Calculated properties

VPd2Au6 (C2/m)
functional: DFT-r2SCAN
d_NN(V–Au): 2.79 Å
d_NN(Pd–Au): 2.80 Å
shortest Au–Au distance: 2.84 Å